According to r²SCAN molecular dynamics, the recoil ejection of Si from the surface of β-Si3N4(10-10), initially bare, with 2 N replaced by 3 O at 3.0 per nm² (one trajectory following a 21.42 eV push of Si directly away from the surface along its normal, 2 Si-N and 2 Si-O bonds holding it, 0.88 Å beneath the uppermost atom, 1.32 nm² cell at 0 K) has a spin moment inside the atomic spheres of the silicon at 4.55 fs of 0.00 Bohr magnetons, a spin moment inside the atomic spheres of the silicon at 9.68 fs of 0.23 Bohr magnetons, a spin moment inside the atomic spheres of the silicon at 14.29 fs of 0.25 Bohr magnetons, a spin moment inside the atomic spheres of the silicon at 20.15 fs of 0.01 Bohr magnetons, a spin moment inside the atomic spheres of the silicon at 26.53 fs of 0.02 Bohr magnetons and a spin moment inside the atomic spheres of the silicon at 32.64 fs of 0.08 Bohr magnetons.